{"formula": "S substituting for Si at the Σ9 (221)[1-10] symmetric tilt grain boundary in fluorite CoSi2", "case": "substituting for Si 0.2 Å from the boundary plane, one solute atom per 1.27 nm²", "xc": "r2SCAN", "remark": "not checked against measurements", "segregation energy relative to a substitutional site in bulk CoSi2 (negative = favorable segregation) [eV]": -0.81}
{"formula": "Mn at the Σ9 (114)[1-10] symmetric tilt grain boundary in fcc Rh", "case": "one solute atom per 1.23 nm²", "xc": "r2SCAN", "remark": "this method missed its lab check", "E_seg at the most favorable segregation site, relative to a substitutional site in bulk Rh (negative if bound) [eV]": -0.34}
{"formula": "TiN(001)/a-ZrO2/TiN(001) stack with 5.2 extra O atoms per nm²", "case": "O atom (bonded to 2 Ti at 1.90 to 2.03 Å and 1 Zr at 2.11 Å; 1.8 Å into the amorphous ZrO2 from the electrode's outer plane) in a stack", "xc": "r2SCAN", "remark": "one small model of the interface", "q_Bader(O) in the ground state [e]": -1.17, "number of screening electrons drawn onto the core-hole atom in states within roughly 1 eV of the Fermi energy": -0.01}
{"formula": "amorphous indium gallium zinc oxide with an atomic ratio of In:Ga:Zn = 1:1:2", "case": "O atom (bonded to 1 Ga and 2 Zn; 2.70 Å from the defect) at an O vacancy (charge 0; the missing O was bonded to 1 In and 2 Zn; nearest metals In at 1.8 Å, Zn at 1.8 Å, Zn at 2.2 Å, Zn at 2.8 Å and In at 3.4 Å)", "xc": "HSE06 on r²SCAN geometries", "remark": "such values missed their lab check; a learned potential made the glass", "C_Q(¹⁷O) [MHz]": 4.44}
{"formula": "amorphous indium gallium zinc oxide with an atomic ratio of In:Ga:Zn = 2:1:1", "case": "O atom (neighbours In at 2.17 Å (which has 5 O), In at 2.22 Å (6 O), In at 2.27 Å (6 O), In at 2.28 Å (6 O); 4.55 Å from the defect) at an O vacancy holding one H (charge 0; as H on metal; the missing O was bonded to 1 In, 1 Ga and 1 Zn; nearest metals Zn at 2.0 Å, Ga at 2.2 Å, In at 2.2 Å, Ga at 3.0 Å and Zn at 3.5 Å)", "xc": "HSE06 on r²SCAN geometries", "remark": "not checked against measurements; a learned potential made the glass; the structure isn't a minimum in HSE06; it may ionize in a larger cell; this form is never the stable one in HSE06", "Fermi contact coupling A_iso of ¹⁷O [MHz]": -29.6, "¹⁷O hyperfine principal value (smallest in magnitude) [MHz]": -23.5, "¹⁷O hyperfine principal value (intermediate in magnitude) [MHz]": -23.7, "¹⁷O HFC tensor principal value of greatest magnitude [MHz]": -41.7}
{"formula": "bare (100) surface of TiN", "case": "ordered monolayer of the amine C12H27N (R-NH2 → RNH2*, R = dodecyl), 3.74 molecules per nm², 1 per cell", "xc": "rev-vdW-DF2", "remark": "this kind of calculation missed its lab check", "z_max(molecules) − z_max(uncoated surface), excluding H atoms [Å]": 11.2}
{"formula": "gas-phase dissociative ionization e⁻ + Cu(acac)(PF3) → Cu(acac) + PF3⁺ + 2 e⁻", "case": "acac: acetylacetonato", "xc": "r²SCAN-D4//ωB97X-D3(BJ)", "remark": "not checked against measurements", "reaction threshold energy from thermochemistry at 0 K [eV]": 12.84}
{"formula": "amorphous indium gallium zinc oxide with an atomic ratio of In:Ga:Zn = 1:3:2", "case": "Zn atom (bonded to 4 O; 3.83 Å from the defect) at an O vacancy (charge 0; the missing O was bonded to 1 In, 1 Ga and 2 Zn; nearest metals Ga at 1.4 Å, Zn at 1.4 Å, In at 2.5 Å, Zn at 2.7 Å and Zn at 3.4 Å)", "xc": "r2SCAN", "remark": "such values missed their lab check; a learned potential made the glass", "electric quadrupole interaction constant C_Q(⁶⁷Zn) [MHz]": 9.1, "quadrupole asymmetry parameter η": 0.42}
{"formula": "m-hafnium dioxide", "case": "Bi at the Hf position, net spin 1 μB at charge 0 and 0 μB at charge -1", "xc": "r2SCAN", "remark": "one charge is never the lowest (negative U); such energies were too low in their lab check", "vertical emission energy for radiative electron capture at charge state 0 [eV]": 2.42, "vertical photoionization energy for electron emission from charge state -1 [eV]": 4.04}
{"formula": "F-transfer step from adsorbed CF2CO to the Ru(0001) surface, CF2CO* → CFCO* + F*", "xc": "rev-vdW-DF2", "remark": "not checked against measurements", "reaction energy E_rxn, non-interacting separate adsorbates [eV]": -0.73}
{"formula": "amorphous Ga2O3", "case": "O atom (bonded to 3 Ga; 2.68 Å from the defect) at an O vacancy (charge +2; the missing O was bonded to 3 Ga; nearest metals Ga at 2.2 Å, Ga at 2.3 Å, Ga at 2.7 Å, Ga at 3.3 Å and Ga at 3.8 Å)", "xc": "r2SCAN", "remark": "such values missed their lab check; a learned potential made the glass", "C_Q(¹⁷O) [MHz]": 5.49, "quadrupole asymmetry parameter η": 0.27}
{"formula": "elemental silicon (Si)", "case": "complex formed by a substitutional In impurity and the Fe interstitial, charge 0, spin 3/2, about C2v symmetry, nucleus: Fe with 9 Si at 2.42 to 2.81 Å and 1 In at 2.74 Å, part of the defect and with the most spin", "xc": "r²SCAN on HSE06 geometries", "remark": "transition-metal guests' couplings missed their lab check; the orbital term is left out, and may be large", "A_iso(⁵⁷Fe) [MHz]": -8.92, "iron-57 axial hyperfine constant (A∥ − A_iso)/2 [MHz]": -1.65}
{"formula": "In-Zn-O in the amorphous phase (In:Zn at. ratio 1:1)", "case": "In atom (bonded to 5 O; 2.61 Å from the defect) at an O vacancy (charge +2; the missing O was bonded to 4 In; nearest metals In at 2.1 Å, In at 2.3 Å, In at 2.6 Å, In at 2.7 Å and Zn at 3.0 Å)", "xc": "LAK on r²SCAN geometries", "remark": "such values missed their lab check, which had only other elements; a learned potential made the glass; includes a lasting rearrangement of the glass", "¹¹⁵In quadrupolar coupling constant C_Q [MHz]": 209}
{"formula": "surface reaction SiF(ads) → F(ads) + Si(ads) on W(110)", "xc": "optB88-vdW//rev-vdW-DF2", "remark": "the same calculation in rev-vdW-DF2 missed its lab check", "barrier height from the adsorbed reactant to the transition state [eV]": 0.95}
{"formula": "Al7BN8", "sg": "Cm", "case": "Hf at the Al position, an ordered alloy, on the 4b site with 4 N neighbours at a mean 1.90 Å, with the pure elements as reservoirs", "xc": "r²SCAN with HSE06 band edges", "remark": "a lower state may be missing; not checked against measurements", "defect formation enthalpy with the Fermi energy at midgap [eV]": 0.47, "favored charge state for the Fermi level at the gap center [e]": 1}
{"formula": "amorphous Si3N4 with 4.3 NH2 and 4.3 NH per 100 Å² of surface", "case": "reaction N-H* + PCl3 → N-PCl2* + HCl, 1.16 nm² cell, gas at 10 Pa", "xc": "transition-state theory on HSE06-D3(BJ)//r²SCAN+rVV10", "remark": "not checked against measurements; its edge-sharing tetrahedra may be unusually reactive; one patch of a glass that a learned potential made; the adsorbed by-product has given its proton to another atom; the slab has a lower form", "activation energy from the local Arrhenius slope for gaseous product desorption at 250 °C [eV]": 1.22, "log10 of the desorption rate constant of the gaseous product in s⁻¹ at 250 °C": 4.5}
{"formula": "MoF6 adsorbed on Mo(110) precovered with 7.1 F per nm²", "case": "1.12 nm² cell", "xc": "rev-vdW-DF2", "remark": "the layer rearranges into a higher form than its reference, and a lower one may exist; an adsorbed state may be short-lived", "minimum adsorbate–surface F–Mo distance [Å]": 2.10, "d_max(Mo-F) within the adsorbate [Å]": 2.06}
{"formula": "bare (001) surface of C54-TiSi2", "case": "surface Ti atom (bonded to 7 Si, and to Cl and 2 Si of the adsorbate; 0.1 Å above the adsorbate-free surface's top heavy atom) beside reacted Si2Cl6 (split into Cl2Si2 (on Si and Ti), 3 × Cl (on Ti) and Cl (on Si and Ti)), coverage 0.64 per nm²", "xc": "r²SCAN ΔSCF on r²SCAN+rVV10 geometries", "remark": "its lab check passed, but had no case like this; the thin slab distorts; the surface is metastable, as it has a lower form; other products may be lower", "Ti 2p3/2 core-level shift with respect to the substrate line [eV]": 0.66, "Ti 2p3/2 initial-state shift vs. the substrate line [eV]": 1.03, "Ti 2p3/2 final-state shift vs. the substrate line [eV]": -0.37}
{"formula": "bare W(110) versus 4H-SiC(0001), with one OH on each top Si atom", "case": "initial uptake of tetrakis(dimethylamido)hafnium after the inhibitor (dimethylamino)trimethylsilane (100 Pa; a layer with a one-molecule gap in each cell wherever it stays), precursor at 10 Pa", "xc": "transition-state theory on rev-vdW-DF2//r²SCAN+rVV10 (no better than guessing on published processes)", "remark": "this method missed its lab check on sticking probabilities; first steps on ideal surfaces, not a film's selectivity; this approach missed its lab check on selectivity; uptake on W(110) may be too high; uptake on hydroxylated SiC may be too high", "log₁₀(r(W(110))/r(hydroxylated SiC)), T = 150 °C": 1.1, "log₁₀(r(W(110))/r(hydroxylated SiC)), T = 250 °C": 3.1, "log₁₀(r(W(110))/r(hydroxylated SiC)), T = 350 °C": 4.4}
{"formula": "ligand-exchange pathway from IrF6 + TiCl4 to IrClF5 + TiCl3F in the gas phase", "xc": "CCSD(T)//ωB97X-D3(BJ)", "remark": "not checked against measurements; strong spin-orbit coupling is left out", "heat of reaction ΔH at 298 K [kJ mol⁻¹]": -55.7}
{"formula": "am-InGaZnO4", "case": "Zn atom (bonded to 4 O; 3.56 Å from the defect) at interstitial H (charge -1; as a hydroxyl; nearest metals Ga at 2.5 Å, Zn at 2.7 Å, In at 3.0 Å, In at 3.2 Å and Zn at 3.6 Å)", "xc": "r2SCAN", "remark": "not checked against measurements; a learned potential made the glass; metals trap two of the electrons, and in HSE06 such forms are almost never as stable as charge +1; includes a lasting rearrangement of the glass; without the cell's charged background, about 0.2 eV higher per unit of positive charge; with the core hole its sign may differ", "initial-state Zn 1s core-level shift (CLS) from the mean Zn binding energy in the defect-free film [eV]": 0.27, "Zn 1s binding energy shift in the initial-state approximation, relative to the same atom without the defect [eV]": 0.47}
{"formula": "In-Ga-O in the amorphous phase (In:Ga at. ratio 1:1)", "case": "O atom (bonded to 1 In and 2 Ga; 3.96 Å from the defect) at interstitial H (charge +1; as a hydroxyl; nearest metals Ga at 2.4 Å, In at 2.6 Å, Ga at 2.9 Å, In at 3.0 Å and In at 3.2 Å)", "xc": "r2SCAN", "remark": "not checked against measurements; a learned potential made the glass; without the cell's charged background, about 0.2 eV higher per unit of positive charge; with the core hole its sign may differ", "initial-state O 1s core-level shift (CLS) from the mean O binding energy in the defect-free film [eV]": 0.04, "O 1s binding energy shift in the initial-state approximation, relative to the same atom without the defect [eV]": 0.15}
{"formula": "CO2/NiSi(010) (Ni/Si-terminated, axis convention b < a < c)", "xc": "rev-vdW-DF2", "minimum adsorbate–surface O–Si distance [Å]": 1.70, "minimum adsorbate–surface C–Si distance [Å]": 1.97, "d_max(O-C) within the adsorbate [Å]": 1.39}
{"formula": "methylated a-SiO2 (SiOCH model) with 2.8 Si-CH3 and 1.4 OH per nm²", "case": "reaction [C6H14Si]H* + RuO4 → [C6H14Si]ORuO2(OH)* at a full inhibitor layer of butyl(dimethylamino)dimethylsilane (bound by SiMe2(nBu)(NMe2) + H* → SiC6H15* + C2H7N; 0.7 per nm²), 1.45 nm² cell, gas at 10 Pa", "xc": "transition-state theory on HSE06-D3(BJ)//r²SCAN+rVV10", "remark": "not checked against measurements; its electronic state is in doubt; one patch of a glass that a learned potential made; the slab may have a lower form; with estimated vibrations", "Arrhenius activation energy referenced to the adsorbed state at 250 °C [eV]": 0.90, "log10 of the rate constant from the adsorbed state in s⁻¹ at 250 °C": 4.0, "log10 of the reverse rate constant in s⁻¹ at 250 °C": -9.0, "log10 of the reaction probability per surface collision at 250 °C": -7.6}
{"formula": "clean Cu(111)", "case": "tricarbonyl(cycloheptatriene)molybdenum adsorbed, 0.88 nm² cell", "xc": "RPBE//r²SCAN+rVV10", "remark": "not checked against measurements; the adsorbed molecule has a nearly broken bond", "non-dissociative adsorption energy (negative if bound) [eV]": 1.46}
{"formula": "4H-SiC slab with SiO2-covered polar surfaces", "case": "model's only Si atom bonded to three C and one H in the 4H-SiC in a stack", "xc": "PBEsol on HSE06 geometries", "remark": "atoms' shifts narrowly missed their lab check; one small model of the interface; the frozen core made Si's shifts 12% too large in test molecules", "initial-state Si 2p binding-energy shift (relative to the mean line inside the 4H-SiC) [eV]": -0.48}
{"formula": "reaction H2O + Ge(OH)(GeH3)2(SiH3) → GeH4 + Ge(OH)2(GeH3)(SiH3) in aqueous solution", "case": "undissociated molecules at 1 mol/L in pure water, no explicit solvent", "xc": "PBE0-D3(BJ)/SMD//B3LYP-D4", "remark": "checked against only a few measurements", "reaction free energy at 25 °C [kJ mol⁻¹]": 1.7}
{"formula": "Zr", "sg": "P63/mmc", "case": "Cu migration by the interstitial mechanism", "xc": "PBEsol on r²SCAN geometries", "remark": "the same calculation in r2SCAN missed its lab check; a lower path may be missing", "E_saddle,max − E_sub [eV]": 1.33}
{"formula": "selenium adatom defect on an unsupported 2H-WSe2 monolayer with 4% in-plane biaxial tensile strain", "xc": "r²SCAN+rVV10", "remark": "not checked against measurements", "E^f[X^0] with μ_Se fixed at bulk elemental Se [eV]": 1.38, "formation energy of the neutral defect under W-rich conditions [eV]": 2.12, "formation energy of the neutral defect under Se-rich conditions [eV]": 1.38}
{"formula": "the gas-phase dissociative electron attachment e⁻ + GaCl(OH) → Ga(OH) + Cl⁻", "xc": "r²SCAN-D4//ωB97X-D3(BJ)", "remark": "not checked against measurements", "reaction threshold energy from thermochemistry at 0 K [eV]": -1.21}
{"formula": "organosilica glass (SiCOH) with Si:CH3 = 3:1 (model composition Si30C10O55H30)", "case": "one N2 molecule", "xc": "transition-state theory on r²SCAN+rVV10", "remark": "not checked against measurements; the glass is a bond-switching model; uncertain by an order of magnitude or more; a real film may be far more permeable; in some cells what the saddle joins is unconfirmed, or the top is approximate, as no saddle converged, or the barrier is only a lower bound for its path", "log10 of the permeability coefficient in mol/(m·s·Pa) at infinite dilution and 25 °C, median over 5 simulation cells": -22.3, "log10 of the permeability coefficient in mol/(m·s·Pa) at infinite dilution and 200 °C, median over 5 simulation cells": -19.5, "log10 of the permeability coefficient in mol/(m·s·Pa) at infinite dilution and 400 °C, median over 5 simulation cells": -18.0}
{"formula": "gas-phase reaction YCl3(py) → YCl3 + pyridine", "case": "py: pyridine", "xc": "CCSD(T)//PBE0-D3(BJ)", "remark": "not checked against measurements", "ΔH_diss(298 K) of the bond [kJ mol⁻¹]": 162.4}